First-principles data

When a Rh-on-Hf substitution (Rh(Hf)) in m-HfO2 (charge 0, spin 1/2, about C1 symmetry, nucleus: O with 1 Rh at 2.09 Å and 3 Hf at 2.17 to 2.27 Å, 2.09 Å from the atom with the most spin) is calculated with DD-PBE0 on HSE06 geometries, the isotropic ¹⁷O hyperfine coupling a is -13.4 MHz, the axial ¹⁷O hyperfine coupling b (A∥ = a + 2b) is -8.60 MHz, the quadrupole coupling eQVzz/h of ¹⁷O is -4.09 MHz and the net spin on the atom (in its Voronoi cell) is 0.048 electrons. When a Ca-on-Al substitution neighboring a Zn-on-Al substitution (Ca(Al)–Zn(Al)) in α-Al2O3 (charge -1, spin 1/2, about C1 symmetry, nucleus: O with 2 Al at 1.84 to 1.90 Å, 1 Zn at 2.04 Å and 1 Ca at 2.12 Å, 2.2 Å from the atom with the most spin) is calculated with PBEsol on HSE06 geometries, the isotropic ¹⁷O hyperfine coupling a is -52.4 MHz, the axial ¹⁷O hyperfine coupling b (A∥ = a + 2b) is -57.6 MHz, the quadrupole coupling eQVzz/h of ¹⁷O is -5.63 MHz and the net spin on the atom (in its Voronoi cell) is 0.362 electrons.